DFT results

- K2Cu2HfTe4 in C222: r²SCAN total magnetic moment per atom 0.00 Bohr magnetons per atom